## Cl1 P1 Sn1 Zn1, nanosheet
GGA-PBEsol results
remark: doubtful
EA: 4.4 eV

## W2Se3Te, sheet
PBE0@PBE results
remark: doubtful
EA: 3.2 eV

## Bi1 I6 Sb1, nanosheet
HSE06 results
EA: 3.9 eV

## Mo3 S1 Se5, nanosheet
GGA-PBE results
remark: doubtful
EA: 4.0 eV

## Bi2Te3, sheet, +1% biaxial strain in its plane
GGA-PBEsol results
EA: 4.6 eV

## tungsten diselenide (WSe2), nanosheet, at the lattice parameters of WS2
HSE06 results
EA: 3.4 eV

## Mg1 O2 Sn1, nanosheet
PBE0@PBE results
EA: 2.3 eV

## GeS, sheet
MS2 results
EA: 3.4 eV

## gold monochloride (AuCl), nanosheet, +0.5% in-plane biaxial strain
PBE+D3 results
EA: 3.5 eV

## S4 Sn1 Ti1, nanosheet
GGA-PBE results
EA: 6.3 eV

## bismuth(III) sulfide (Bi2S3), nanosheet
PBE0@PBE results
EA: 4.9 eV

## Bi2Br2ClI3, sheet
GGA-PBE results
remark: doubtful
EA: 4.1 eV

## Se1 Te1 Ti1, nanosheet
HSE06 results
remark: doubtful
EA: 5.0 eV

## Ge1 Sb4 Sn1 Te8, nanosheet, uniaxially strained by +2% along a shortest lattice vector
GGA-PBEsol results
EA: 4.4 eV

## PbO, sheet
rSCAN results
EA: 1.9 eV

## Bi2 Ge1 Se2 Te2, nanosheet
r²SCAN results
remark: doubtful
EA: 5.0 eV